DFT results

Q: What does PBEsol give for ZnCdGe2O6 in R3, rhombohedral?
A: The density ρ is 6.537 g cm⁻³, the mean NN distance is 1.930 Å, the unit-cell edge length a is 5.067 Å, the unit-cell parameter c is 14.37 Å and the average Ge-site bond length (6 nearest neighbors) is 1.917 Å.